LDA gives polar o-Hf$_{0.5}$Zr$_{0.5}$O$_2$ co-doped on the cation sublattice with Sc (6.25%) and W (3.12%) (stress-free, one quasi-random Zr15Hf14Sc2WO64 cell, uniform polarization reversal with oxygen crossing the cation planes, through Pbcm) (remark: the same calculation in r2SCAN+rVV10 missed its lab check; real films switch at far lower fields) a forward-switching intrinsic E$_c$, from the steepest gradient of the energy–polarization path of 16.4 MV/cm and an intrinsic E$_c$ from the steepest slope of the path (backward) of 16.4 MV/cm. LDA predicts that wurtzite GaN with Mg on 8.33% of the cation sites and Si on 8.33% of the cation sites ((0001) film at -2% biaxial strain, one quasi-random Ga40Mg4Si4N48 cell, uniform polarization reversal through the layered hexagonal structure) (remark: the same calculation in r2SCAN+rVV10 missed its lab check; real films switch at far lower fields) has a forward-switching intrinsic E$_c$, from the steepest gradient of the energy–polarization path of 52.3 MV/cm and an intrinsic E$_c$ from the steepest slope of the path (backward) of 51.7 MV/cm. r2SCAN+rVV10 predicts that polar orthorhombic (Pca21) ZrO2 ((101) film at -1% biaxial strain, uniform polarization reversal with the polar and spacer layers swapping roles) (remark: this method missed its lab check; another path to the same state is lower; real films switch at far lower fields) has a forward-switching intrinsic E$_c$, from the steepest gradient of the energy–polarization path of 10.7 MV/cm and an intrinsic E$_c$ from the steepest slope of the path (backward) of 10.8 MV/cm. r2SCAN gives Mg-Zr co-doped wurtzite AlN with 8.33% Mg and 8.33% Zr on the cation sites ((0001) film at +2% biaxial strain, one quasi-random Al40Mg4Zr4N48 cell, uniform polarization reversal through the layered hexagonal structure) (remark: the same calculation in r2SCAN+rVV10 missed its lab check; real films switch at far lower fields) a forward-switching intrinsic E$_c$, from the steepest gradient of the energy–polarization path of 21.3 MV/cm and an intrinsic E$_c$ from the steepest slope of the path (backward) of 20.9 MV/cm. LDA predicts that polar orthorhombic Hf$_{0.5}$Zr$_{0.5}$O$_2$ (space group 29) with a cation-site Ce fraction of 12.5% ((001) film at 0% biaxial strain, one quasi-random Hf14Zr14Ce4O64 cell, uniform polarization reversal through the tetragonal structure) (remark: the same calculation in r2SCAN+rVV10 missed its lab check; real films switch at far lower fields) has a forward-switching intrinsic E$_c$, from the steepest gradient of the energy–polarization path of 9.1 MV/cm and an intrinsic E$_c$ from the steepest slope of the path (backward) of 8.3 MV/cm. r2SCAN+rVV10 predicts that wurtzite AlN with Y on 33.3% of the cation sites ((0001) film at +1% biaxial strain, one quasi-random Al32Y16N48 cell, uniform polarization reversal through the layered hexagonal structure) (remark: this method missed its lab check; real films switch at far lower fields) has a forward-switching intrinsic E$_c$, from the steepest gradient of the energy–polarization path of 26.6 MV/cm and an intrinsic E$_c$ from the steepest slope of the path (backward) of 26.9 MV/cm. LDA predicts that the wurtzite polymorph of GaN with As substituting for 2.08 of every 100 anions (stress-free, Ga48N47As cell, uniform polarization reversal through the layered hexagonal structure) (remark: the same calculation in r2SCAN+rVV10 missed its lab check; real films switch at far lower fields) has a forward-switching intrinsic E$_c$, from the steepest gradient of the energy–polarization path of 39.1 MV/cm and an intrinsic E$_c$ from the steepest slope of the path (backward) of 39.3 MV/cm. r2SCAN gives vacancy-compensated Gd-doped Pca2₁ HfO$_2$, Gd on 12.5% of cation sites and vacancies on 3.12% of O sites ((001) film at -2% biaxial strain, one quasi-random Hf28Gd4O62 cell, uniform polarization reversal through the tetragonal structure) (remark: the same calculation in r2SCAN+rVV10 missed its lab check; real films switch at far lower fields) a forward-switching intrinsic E$_c$, from the steepest gradient of the energy–polarization path of 9.8 MV/cm and an intrinsic E$_c$ from the steepest slope of the path (backward) of 3.3 MV/cm. r2SCAN predicts that polar orthorhombic (Pca21) Hf0.5Zr0.5O2 with Ca on 6.25% of the cation sites and compensating vacancies on 3.12% of the O sites ((001) film at -2% biaxial strain, one quasi-random Hf15Zr15Ca2O62 cell, uniform polarization reversal with oxygen crossing the cation planes, through Pbcm) (remark: the same calculation in r2SCAN+rVV10 missed its lab check; real films switch at far lower fields) has a forward-switching intrinsic E$_c$, from the steepest gradient of the energy–polarization path of 20.3 MV/cm and an intrinsic E$_c$ from the steepest slope of the path (backward) of 20.3 MV/cm. r2SCAN gives Zn-Si co-doped wurtzite GaN with 16.7% Zn and 16.7% Si on the cation sites ((0001) film at 0% biaxial strain, one quasi-random Ga32Zn8Si8N48 cell, uniform polarization reversal through the layered hexagonal structure) (remark: the same calculation in r2SCAN+rVV10 missed its lab check; real films switch at far lower fields) a forward-switching intrinsic E$_c$, from the steepest gradient of the energy–polarization path of 46.0 MV/cm and an intrinsic E$_c$ from the steepest slope of the path (backward) of 46.7 MV/cm. r2SCAN+rVV10 gives polar orthorhombic (Pca21) Hf0.5Zr0.5O2 with Mg on 6.25% of the cation sites and W on 6.25% of the cation sites (stress-free, one quasi-random Hf14Zr14Mg2W2O64 cell, uniform polarization reversal with oxygen crossing the cation planes, through Pbcm) (remark: this method missed its lab check; real films switch at far lower fields) a forward-switching intrinsic E$_c$, from the steepest gradient of the energy–polarization path of 15.6 MV/cm and an intrinsic E$_c$ from the steepest slope of the path (backward) of 14.9 MV/cm. r2SCAN+rVV10 gives polar orthorhombic (Pca21) Hf0.5Zr0.5O2 with Ti on 12.5% of the cation sites ((111) film at +2% biaxial strain, one quasi-random Hf14Zr14Ti4O64 cell, uniform polarization reversal through the tetragonal structure) (remark: this method missed its lab check; real films switch at far lower fields) a forward-switching intrinsic E$_c$, from the steepest gradient of the energy–polarization path of 8.2 MV/cm and an intrinsic E$_c$ from the steepest slope of the path (backward) of 8.0 MV/cm. r2SCAN+rVV10 gives vacancy-compensated Sc-doped Pca2₁ HfO$_2$, Sc on 12.5% of cation sites and vacancies on 3.12% of O sites ((111) film at 0% biaxial strain, one quasi-random Hf28Sc4O62 cell, uniform polarization reversal with oxygen crossing the cation planes, through Pbcm) (remark: this method missed its lab check; real films switch at far lower fields) a forward-switching intrinsic E$_c$, from the steepest gradient of the energy–polarization path of 15.6 MV/cm and an intrinsic E$_c$ from the steepest slope of the path (backward) of 15.8 MV/cm. LDA predicts that wurtzite GaN with Ca on 8.33% of the cation sites and Ti on 8.33% of the cation sites ((0001) film at +2% biaxial strain, one quasi-random Ga40Ca4Ti4N48 cell, uniform polarization reversal through the layered hexagonal structure) (remark: the same calculation in r2SCAN+rVV10 missed its lab check; real films switch at far lower fields) has a forward-switching intrinsic E$_c$, from the steepest gradient of the energy–polarization path of 28.0 MV/cm and an intrinsic E$_c$ from the steepest slope of the path (backward) of 26.6 MV/cm. LDA predicts that Sc/H co-substituted polar orthorhombic ZrO$_2$, Sc at 6.25% of the cation sublattice and H at 3.12% of the anion sublattice (stress-free, one quasi-random Zr30Sc2O62H2 cell, uniform polarization reversal through the tetragonal structure) (remark: the same calculation in r2SCAN+rVV10 missed its lab check; real films switch at far lower fields) has a forward-switching intrinsic E$_c$, from the steepest gradient of the energy–polarization path of 10.3 MV/cm and an intrinsic E$_c$ from the steepest slope of the path (backward) of 9.4 MV/cm. PBEsol predicts that vacancy-compensated Nd-doped Pca2₁ HfO$_2$, Nd on 6.25% of cation sites and vacancies on 1.56% of O sites ((111) film at +2% biaxial strain, one quasi-random Hf30Nd2O63 cell, uniform polarization reversal with the polar and spacer layers swapping roles) (remark: the same calculation in r2SCAN+rVV10 missed its lab check; another path to the same state is lower; real films switch at far lower fields) has a forward-switching intrinsic E$_c$, from the steepest gradient of the energy–polarization path of 11.8 MV/cm and an intrinsic E$_c$ from the steepest slope of the path (backward) of 11.9 MV/cm. PBEsol gives polar orthorhombic (Pca21) HfO2 with uncompensated vacancies on 3.12% of the O sites ((111) film at +2% biaxial strain, Hf32O62 cell, uniform polarization reversal with the polar and spacer layers swapping roles) (remark: the same calculation in r2SCAN+rVV10 missed its lab check; another path to the same state is lower; real films switch at far lower fields) a forward-switching intrinsic E$_c$, from the steepest gradient of the energy–polarization path of 15.8 MV/cm and an intrinsic E$_c$ from the steepest slope of the path (backward) of 12.8 MV/cm. r2SCAN predicts that Ca-Hf co-doped wurtzite Al$_{0.75}$Sc$_{0.25}$N with 4.17% Ca and 4.17% Hf on the cation sites (stress-free, one quasi-random Al32Sc12Hf2Ca2N48 cell, uniform polarization reversal through the layered hexagonal structure) (remark: the same calculation in r2SCAN+rVV10 missed its lab check; real films switch at far lower fields) has a forward-switching intrinsic E$_c$, from the steepest gradient of the energy–polarization path of 15.8 MV/cm and an intrinsic E$_c$ from the steepest slope of the path (backward) of 13.6 MV/cm. r2SCAN+rVV10 predicts that polar orthorhombic (Pca21) HfO2 with N on 1.56% of the anion sites and F on 1.56% of the anion sites (stress-free, Hf32O62NF cell, uniform polarization reversal with the polar and spacer layers swapping roles) (remark: this method missed its lab check; another path to the same state is lower; real films switch at far lower fields) has a forward-switching intrinsic E$_c$, from the steepest gradient of the energy–polarization path of 18.0 MV/cm and an intrinsic E$_c$ from the steepest slope of the path (backward) of 14.5 MV/cm. PBEsol gives vacancy-compensated La-doped Pca2₁ HfO$_2$, La on 6.25% of cation sites and vacancies on 1.56% of O sites ((001) film at -2% biaxial strain, one quasi-random Hf30La2O63 cell, uniform polarization reversal with the polar and spacer layers swapping roles) (remark: the same calculation in r2SCAN+rVV10 missed its lab check; real films switch at far lower fields) a forward-switching intrinsic E$_c$, from the steepest gradient of the energy–polarization path of 14.4 MV/cm and an intrinsic E$_c$ from the steepest slope of the path (backward) of 6.5 MV/cm. PBEsol gives wurtzite GaN with 16.7% In on the cation sublattice ((0001) film at +3% biaxial strain, one quasi-random Ga40In8N48 cell, uniform polarization reversal through the layered hexagonal structure) (remark: the same calculation in r2SCAN+rVV10 missed its lab check; real films switch at far lower fields) a forward-switching intrinsic E$_c$, from the steepest gradient of the energy–polarization path of 31.8 MV/cm and an intrinsic E$_c$ from the steepest slope of the path (backward) of 31.7 MV/cm.